the dissociation of adsorbed CH<sub>3</sub>CH<sub>2</sub>OH into adsorbed CH<sub>2</sub>CH<sub>2</sub>OH and H on Co(0001) was studied in harmonic transition-state theory on optB88-vdW//rev-vdW-DF2 (remark: the same calculation in rev-vdW-DF2 missed its lab check on barriers), where its log10 of the rate constant of the forward reaction in s⁻¹ at 200 °C equals 3.4, its log10 of the rate constant of the forward reaction in s⁻¹ at 300 °C equals 4.8, its log10 of the rate constant of the forward reaction in s⁻¹ at 400 °C equals 5.9, its log10 of the reverse rate constant in s⁻¹ at 300 °C, per site at unit coverages equals 7.0 and its log10 of the reactive uptake coefficient per gas-surface collision at T = 300 °C equals -5.6.

Within r²SCAN + SOC, MgAuGa in P-62m (r2SCAN structure) is found to have an average Fermi velocity of 9.73 ×10⁵ m/s.

the reaction TaH3(Cp)* → TaH3* + (Cp)* on Si-terminated TaSi2(10-12) was studied in harmonic transition-state theory on r²SCAN+rVV10//rev-vdW-DF2 (remark: the same calculation in rev-vdW-DF2 missed its lab check on barriers; the surface itself rearranges; a much lower path may exist; DFT didn't follow the whole path), where its log10 of the rate constant of the forward reaction in s⁻¹ at 200 °C equals -16.8, its log10 of the rate constant of the forward reaction in s⁻¹ at 300 °C equals -11.7, its log10 of the rate constant of the forward reaction in s⁻¹ at 400 °C equals -8.1 and its log10 of the reverse rate constant in s⁻¹ at 300 °C, per site at unit coverages equals 0.7.

A Sc interstitial in Si-I (charge +2, spin 1/2, about C3v symmetry, nucleus: Sc with 10 Si at 2.49 to 2.83 Å, part of the defect and with the most spin) was studied in DD-PBE0 on HSE06 geometries, where its Voronoi spin population of the atom equals 0.290 electrons.

Within rev-vdW-DF2//r²SCAN+rVV10, the reaction SiH2Cl* → SiH2* + Cl* (decomposition of an adsorbed fragment; the group's Cl moves to a surface Si atom that is three or more bonds from its site, and its Si atom bonds to a surface Si atom that is two bonds from its site) at the two atoms of one dimer (Si-SiH2Cl and Si-Cl) on otherwise clean Si(001)-2×1 with one C atom occupying the closest equivalent top site that is not bonded to the site (lateral cell area of 2.36 nm²) (remark: not checked against measurements; a state with two lone dangling bonds may have a lower, spin-polarized form) is found to have a ΔE<sub>rxn</sub> of -0.32 eV.

Within r²SCAN-D4/SMD//B3LYP-D4, the aqueous cleavage of the Si-O bond of Si(OH)3-OSi(OH)3 (a cluster model of SiO2) by water (3 further explicit waters, in pure water, associative path) (remark: this method missed its lab check; in ωB97M-V/SMD it lies below a neighboring minimum, so is no barrier from that side) is found to have a Gibbs free energy of the first transition state (Si-O bond formation and 2 H transfers) relative to the separated reactants at 25 °C of 58.0 kJ/mol and a ΔG‡ of the second TS (Si–O scission with H transfer, 25 °C) measured from the separated reactants of 63.5 kJ/mol.

Within PBEsol at r²SCAN's lattice, a defect pair of Zr replacing Al and a H interstitial in alpha-Al<sub>2</sub>O<sub>3</sub> (charge -2, C3 symmetry, local vibrational mode: the 2nd highest of 2, a bend or wag of H across its bonds to Al and Zr, 2-fold degenerate) is found to have a harmonic frequency ω of 1057 1/cm.

Within LAK on r²SCAN geometries, InGaZnO4 (R3m) with Lu on 25% of the Zn sites (3.1×10²¹ cm⁻³) (crystal with Ga and Zn in separate layers, periodic array of neutral dopants, at the undoped r2SCAN lattice, no spin-orbit coupling) (remark: not checked against measurements) is found to have a ratio of free-electron concentration to dopant concentration of 1.

Within ωB97M-V//ωB97X-D3(BJ), the dissociative (e,2e) reaction of gas-phase SiOBr<sub>2</sub> leading to neutral SiOBr and the Br⁺ ion (remark: not checked against measurements) is found to have a thermodynamic energy threshold E<sub>thr</sub> at 0 K of 15.19 eV.

A Zn atom (bonded to 4 O at 1.96 to 2.02 Å) in amorphous In-Ga-Zn-O (In:Ga:Zn = 1:3:2) (defect-free, melt-quenched sample 2) was studied in r2SCAN (remark: such values missed their lab check; a learned potential made the glass), where its electric quadrupole interaction constant C_Q(⁶⁷Zn) equals 13.1 MHz and its quadrupole asymmetry parameter η equals 0.76.

NH2 adsorbed on fluorinated anatase TiO2(101), with 5.2 terminal F and 5.2 bridging F per nm² (coverage 0.86 per nm², intact) was studied in rev-vdW-DF2//r²SCAN+rVV10 (remark: not checked against measurements), where its adsorption energy E<sub>ads</sub> (negative = exothermic) equals -0.46 eV.

The reaction N-H* + MoO2(acac)2 → N-MoO2(acac)* + Hacac (MoO2(acac)2 = bis(acetylacetonato)dioxomolybdenum) at a full inhibitor layer of acetic acid (bound by AcOH + NH2* → C2H3O2* + NH3; 4.3 per nm²) on amorphous Si<sub>3</sub>N<sub>4</sub> film surface with NH<sub>2</sub> and NH site densities of 4.3 and 4.3 nm⁻², respectively (cell footprint 1.16 nm², gas pressure set to 10 Pa) was studied in transition-state theory on optB88-vdW//r²SCAN+rVV10 (remark: not checked against measurements; an unconfirmed saddle; its edge-sharing tetrahedra may be unusually reactive; one patch of a glass that a learned potential made; the slab has a lower form; with estimated vibrations), where its Arrhenius parameter E<sub>a</sub> for the rate constant from the adsorbed state at 250 °C equals 1.88 eV, its log10 of the forward rate constant from the adsorbed state (s⁻¹) at 250 °C equals -7.7, its log10 of the reverse rate constant in s⁻¹ at 250 °C equals 2.8 and its base-10 logarithm of the reactive sticking coefficient, 250 °C equals -15.2.

an antiparallel bilayer of WS2 on MoS2 midway between AbA BaB and AbA CbC stacking (stacking labeled bottom to top, anions in uppercase, strained to a common lattice constant, applied out-of-plane field D/ε0, positive upward, fixed atomic positions) was studied in LDA (remark: not checked against measurements), where its energy relative to AbA BaB stacking at -2 V/nm equals 27.38 meV per unit cell, its energy relative to AbA BaB stacking at -1 V/nm equals 27.43 meV per unit cell, its energy relative to AbA BaB stacking at -0.4 V/nm equals 27.46 meV per unit cell, its energy relative to AbA BaB stacking at 0 V/nm equals 27.47 meV per unit cell, its energy relative to AbA BaB stacking at 0.4 V/nm equals 27.48 meV per unit cell and its energy relative to AbA BaB stacking at 1 V/nm equals 27.49 meV per unit cell.

Within ωB97M-V//ωB97X-D3(BJ), the H⁻ + InH(AsH<sub>3</sub>) dissociation channel of isolated InH<sub>2</sub>(AsH<sub>3</sub>)⁻ (remark: not checked against measurements) is found to have an E<sub>diss</sub> at 0 K of 2.12 eV.

Within PBE0-D3(BJ)//ωB97X-D3(BJ), the gas-phase dissociation GeEt3Cl → GeEt3 + Cl (remark: not checked against measurements) is found to have a ΔE<sub>diss</sub>(0 K) of 4.48 eV.

Within transition-state theory on rev-vdW-DF2//r²SCAN+rVV10, the reaction SiH3CH3(g) → SiH2CH3* + H* (dissociative adsorption) at two bonded surface atoms (bare Ge and bare Ge) on otherwise H-passivated Ge(110) surface (lateral cell area of 1.36 nm²) (remark: r2SCAN+rVV10 missed its lab check on barriers) is found to have a base-10 logarithm of the per-site rate (s⁻¹, per free site) of barrier crossing from the gas at 1 Torr and 300 °C of -3.1, a base-10 logarithm of the per-site rate (s⁻¹, per free site) of barrier crossing from the gas at 1 Torr and 400 °C of -2.4, a base-10 logarithm of the per-site rate (s⁻¹, per free site) of barrier crossing from the gas at 1 Torr and 500 °C of -1.8, a log₁₀ of the first-order rate constant for reaction from the adsorbed state, in s⁻¹, at 300 °C of 4.7, a log₁₀ of the first-order rate constant for reaction from the adsorbed state, in s⁻¹, at 400 °C of 5.8 and a log₁₀ of the first-order rate constant for reaction from the adsorbed state, in s⁻¹, at 500 °C of 6.6.